| compound | symmetry | case | functional | remark | result |
|---|---|---|---|---|---|
| cubic Al3Sc | Pm-3m | L12 structure, in tension along [210], other stresses relaxed | r²SCAN | - | ε_trans (⊥ load, ⊥ [001]) at ε_axial = +1% -0.1 %; ε_trans (⊥ load, ⊥ [001]) at ε_axial = +2.5% -0.4 %; ε_trans (⊥ load, ⊥ [001]) at ε_axial = +5% -0.8 %; ε_trans (⊥ load, ⊥ [001]) at ε_axial = +7.5% -1.3 %; ε_trans (⊥ load, ⊥ [001]) at ε_axial = +10% -1.6 %; ε_trans (⊥ load, ⊥ [001]) at ε_axial = +12.5% -1.7 % |
| tetragonal Mo5Si3 | I4/mcm | W5Si3-type structure, in tension along [001], other stresses relaxed | r²SCAN | past the first instability in r2SCAN | ε_trans (⊥ load, ⊥ [100]) at ε_axial = +40% -6.6 %; ε_trans (⊥ load, ⊥ [100]) at ε_axial = +42.5% -6.8 %; ε_trans (⊥ load, ⊥ [100]) at ε_axial = +45% -7.1 % |
| Cu | Fm-3m | ordered alloy with S on 1 of 16 Cu sites, neutral Cu15S cell of symmetry Im-3m, in tension along [110], other stresses relaxed | r²SCAN | - | ε_trans (⊥ load, ⊥ [001]) at ε_axial = +1% 0.2 %; ε_trans (⊥ load, ⊥ [001]) at ε_axial = +2.5% 0.4 %; ε_trans (⊥ load, ⊥ [001]) at ε_axial = +5% 0.9 %; ε_trans (⊥ load, ⊥ [001]) at ε_axial = +6.2% 1.2 %; ε_trans (⊥ load, ⊥ [001]) at ε_axial = +7.5% 1.6 %; ε_trans (⊥ load, ⊥ [001]) at ε_axial = +8.8% 2.0 % |
| tetragonal ZrO2 | P42/nmc | tetragonal structure, in tension along [100], other stresses relaxed | r²SCAN | - | ε_trans (⊥ load, ⊥ [010]) at ε_axial = +1% -0.1 % |
| cubic CuI | F-43m | in tension along [100], other stresses relaxed | r²SCAN | - | ε_trans (⊥ load, ⊥ [010]) at ε_axial = +15% -5.2 %; ε_trans (⊥ load, ⊥ [010]) at ε_axial = +17.5% -5.8 %; ε_trans (⊥ load, ⊥ [010]) at ε_axial = +20% -6.4 %; ε_trans (⊥ load, ⊥ [010]) at ε_axial = +22.5% -7.0 %; ε_trans (⊥ load, ⊥ [010]) at ε_axial = +25% -7.5 %; ε_trans (⊥ load, ⊥ [010]) at ε_axial = +27.5% -8.0 % |
| tetragonal TiO2 | P42/mnm | rutile-type structure, in tension along [100], other stresses relaxed | r²SCAN | past the first instability in r2SCAN | ε_trans (⊥ load, ⊥ [010]) at ε_axial = +32.5% -3.7 %; ε_trans (⊥ load, ⊥ [010]) at ε_axial = +35% -3.9 % |
| Mo | Im-3m | ordered alloy with titanium at a site fraction x = 1/16 on the molybdenum sublattice, neutral Mo15Ti cell of symmetry Pm-3m, in tension along [100], other stresses relaxed | r²SCAN | - | ε_trans (⊥ load, ⊥ [010]) at ε_axial = +15% -4.0 %; ε_trans (⊥ load, ⊥ [010]) at ε_axial = +17.5% -4.9 % |
| cubic BAs | F-43m | under a constant hydrostatic pressure of 4 GPa, in tension along [100], other stresses relaxed, stress and strain counted from the hydrostatic state | r²SCAN | - | ε_trans (⊥ load, ⊥ [010]) at ε_axial = +30% -1.8 %; ε_trans (⊥ load, ⊥ [010]) at ε_axial = +32.5% -2.1 %; ε_trans (⊥ load, ⊥ [010]) at ε_axial = +35% -2.4 %; ε_trans (⊥ load, ⊥ [010]) at ε_axial = +37.5% -3.1 % |
| cubic FeAl | Pm-3m | in tension along [100], other stresses relaxed | r²SCAN | a lower, probably false magnetic state was set aside; run without spin, though a magnetic state lies lower at the highest stress; past the first instability in r2SCAN | transverse strain along [010] at 7.5% tensile strain -2.3 %; transverse strain along [010] at 10% tensile strain -3.0 %; transverse strain along [010] at 12.5% tensile strain -3.6 %; transverse strain along [010] at 15% tensile strain -4.2 %; transverse strain along [010] at 17.5% tensile strain -4.8 %; transverse strain along [010] at 20% tensile strain -5.7 % |
| rhombohedral Sb2Te3 | R-3m | tetradymite structure, in tension along [10-10], other stresses relaxed | r2SCAN+rVV10 | past the first instability in r2SCAN+rVV10 | ε_trans (⊥ load, ⊥ [-12-10]) at ε_axial = +20% -12.3 %; ε_trans (⊥ load, ⊥ [-12-10]) at ε_axial = +22.5% -14.0 %; ε_trans (⊥ load, ⊥ [-12-10]) at ε_axial = +23.5% -14.3 %; ε_trans (⊥ load, ⊥ [-12-10]) at ε_axial = +25% -14.8 %; ε_trans (⊥ load, ⊥ [-12-10]) at ε_axial = +27.5% -15.4 % |
| cubic AlSb | F-43m | in tension along [110], other stresses relaxed | r²SCAN | - | ε_trans (⊥ load, ⊥ [001]) at ε_axial = +1% 0.0 %; ε_trans (⊥ load, ⊥ [001]) at ε_axial = +2.5% -0.1 %; ε_trans (⊥ load, ⊥ [001]) at ε_axial = +5% -0.1 %; ε_trans (⊥ load, ⊥ [001]) at ε_axial = +7.5% -0.1 %; ε_trans (⊥ load, ⊥ [001]) at ε_axial = +10% -0.1 %; ε_trans (⊥ load, ⊥ [001]) at ε_axial = +12.5% -0.1 % |
| cubic BP | F-43m | in tension along [110], other stresses relaxed | r²SCAN | - | transverse strain along [001] at 1% tensile strain -0.2 %; transverse strain along [001] at 2.5% tensile strain -0.5 %; transverse strain along [001] at 5% tensile strain -1.0 %; transverse strain along [001] at 7.5% tensile strain -1.5 %; transverse strain along [001] at 10% tensile strain -2.1 %; transverse strain along [001] at 12.5% tensile strain -2.6 % |
| KTaO3 | Pm-3m | cubic perovskite structure, in tension along [110], other stresses relaxed | r²SCAN | run without spin, though a magnetic state lies lower at the highest stress; past the first instability in r2SCAN | transverse strain along [001] at 45% tensile strain -3.0 % |
| CoSi2 | Fm-3m | fluorite-type structure, in tension along [211], other stresses relaxed | r²SCAN | - | ε_trans (⊥ load, ⊥ [01-1]) at ε_axial = +1% -0.2 %; ε_trans (⊥ load, ⊥ [01-1]) at ε_axial = +2.5% -0.4 %; ε_trans (⊥ load, ⊥ [01-1]) at ε_axial = +5% -0.5 %; ε_trans (⊥ load, ⊥ [01-1]) at ε_axial = +7.5% -0.3 % |
| PtAl2 | Fm-3m | fluorite-type structure, under a constant hydrostatic pressure of 4 GPa, in tension along [111], other stresses relaxed, stress and strain counted from the hydrostatic state | r²SCAN | past the first instability in r2SCAN | transverse strain along [1-10] at 30% tensile strain -9.0 %; transverse strain along [1-10] at 32.5% tensile strain -9.3 %; transverse strain along [1-10] at 33.8% tensile strain -9.5 %; transverse strain along [1-10] at 35% tensile strain -9.6 %; transverse strain along [1-10] at 36.2% tensile strain -9.8 %; transverse strain along [1-10] at 37.5% tensile strain -10.3 % |
| cubic Ni3Si | Pm-3m | L12 structure, in tension along [100], other stresses relaxed | r²SCAN | run without spin, though a magnetic state lies lower at the highest stress | transverse strain along [010] at 1% tensile strain -0.3 %; transverse strain along [010] at 2.5% tensile strain -0.8 % |
| GaSb | F-43m | in tension along [110], other stresses relaxed | r²SCAN | - | ε_trans (⊥ load, ⊥ [001]) at ε_axial = +15% 0.1 %; ε_trans (⊥ load, ⊥ [001]) at ε_axial = +17.5% 0.2 %; ε_trans (⊥ load, ⊥ [001]) at ε_axial = +20% 0.3 %; ε_trans (⊥ load, ⊥ [001]) at ε_axial = +20.6% 0.3 %; ε_trans (⊥ load, ⊥ [001]) at ε_axial = +21.2% 0.4 %; ε_trans (⊥ load, ⊥ [001]) at ε_axial = +22.5% 0.5 % |
| cubic BeSe | F-43m | in tension along [111], other stresses relaxed | r²SCAN | - | ε_trans (⊥ load, ⊥ [1-10]) at ε_axial = +1% -0.2 %; ε_trans (⊥ load, ⊥ [1-10]) at ε_axial = +2.5% -0.4 %; ε_trans (⊥ load, ⊥ [1-10]) at ε_axial = +5% -0.7 %; ε_trans (⊥ load, ⊥ [1-10]) at ε_axial = +7.5% -1.0 %; ε_trans (⊥ load, ⊥ [1-10]) at ε_axial = +10% -1.2 %; ε_trans (⊥ load, ⊥ [1-10]) at ε_axial = +12.5% -1.3 % |